| Compound | Space group | Case | Theory | Result |
|---|---|---|---|---|
| Ti2Co2Ni2GaAl | P-4m2 | neutral Co-on-Ga antisite, 32-atom cell | DFT (r2SCAN) | density of states within about 0.4 eV of the Fermi energy 0.391 states/eV per atom; DOS spin polarization near E$_F$ 29.04 %; net spin magnetisation per cell 17.97 μB; highest spin moment of any atom 2.100 μB |
| tetragonal Ba$_4$Ca$_5$ | I4/mmm, No. 139 | - | vdW-DF3-opt1 | density of states within about 0.4 eV of the Fermi energy 1.610 states/eV per atom |
| WC-type NbN | P-6m2 | Mo substituting for Nb, 5.56% Mo | hybrid DFT (HSE06) | density of states within about 0.4 eV of the Fermi energy 0.065 states/eV per atom |
| tetragonal Ti$_2$Au | I4/mmm, No. 139 | neutral Au vacancy, 27 atoms per supercell | r2SCAN+SOC | density of states within about 0.4 eV of the Fermi energy 0.696 states/eV per atom |
| hexagonal Sc$_3$As$_2$Te | P6$_3$/mmc, No. 194 | Cl replacing Te, 1 out of 8 | DFT-PBEsol | density of states within about 0.4 eV of the Fermi energy 0.307 states/eV per atom |
| B20 NiSi | P2$_1$3, No. 198 | vanadium replacing Si, 1 out of 16 | hybrid DFT (HSE06) | density of states within about 0.4 eV of the Fermi energy 0.270 states/eV per atom |
| rhombohedral Pd$_3$Se$_4$ | R$\bar{3}$m, No. 166 | neutral Se vacancy (site 2 of 2), 28 atoms per supercell | DFT (LDA) | density of states within about 0.4 eV of the Fermi energy 0.399 states/eV per atom |
| LaPdGa | P31m | In substituting for Ga, 1 in 9 | rev-vdW-DF2 | density of states within about 0.4 eV of the Fermi energy 0.626 states/eV per atom |
| orthorhombic CoB | Cmcm, No. 63 | - | WC | density of states within about 0.4 eV of the Fermi energy 0.458 states/eV per atom |
| LaPdSi | P213 | - | DFT (r2SCAN) | density of states within about 0.4 eV of the Fermi energy 0.506 states/eV per atom |
| orthorhombic Nb$_{14}$RuPt | Cmmm, No. 65 | neutral Nb vacancy (site 6 of 6), 32 atoms per supercell | DFT-PBEsol | density of states within about 0.4 eV of the Fermi energy 0.970 states/eV per atom |
| hexagonal Pt$_{28}$BiSi$_{41}$ | P$\bar{6}$, No. 174 | - | r2SCAN+SOC | density of states within about 0.4 eV of the Fermi energy 0.267 states/eV per atom |